{"formula": "In2AlGaS4", "sg": "C2", "xc": "PET-OMat-S+D3(BJ) (machine-learned potential)", "volume [A^3/atom]": 23.2}
{"formula": "NbYO4", "sg": "F-43m", "xc": "r2SCAN+D3(BJ)", "ΔHf [eV atom⁻¹]": -3.10}
{"formula": "PdYP", "sg": "P63/mmc", "case": "+1% equibiaxial strain in (0001)", "xc": "r2SCAN+rVV10", "DOS near EF (about ±0.2 eV) [states/eV per atom]": 0.312, "elastic strain energy [meV per atom]": 2.713, "mean in-plane normal stress in the tension-positive convention [GPa]": 2.443}
{"formula": "Al4In2P5Sb", "sg": "P3m1", "xc": "GGA-PBEsol", "ΔHf [eV atom⁻¹]": -0.34}
{"formula": "Mo2WS5Te", "sg": "P3m1", "case": "-0.5% equibiaxial strain in (0001)", "xc": "rVV10", "volume [A^3/atom]": 19.5}
{"formula": "Al3PtRu2", "sg": "Cmmm", "case": "pressurized to 3 GPa", "xc": "r²SCAN", "remark": "without LO-TO splitting", "highest Γ-point phonon frequency [1/cm]": 361}
{"formula": "AlNiFeTi", "sg": "F-43m", "case": "+3% equibiaxial strain in (001)", "xc": "GGA-PBEsol", "net spin moment [μB per atom]": 0.00}
{"formula": "chalcopyrite MgSiAs2", "sg": "I-42d", "case": "+3% biaxial strain in the (001) plane", "xc": "GGA-PBEsol", "lowest ω_opt(Γ) (< 0 if imaginary) [1/cm]": 74.80}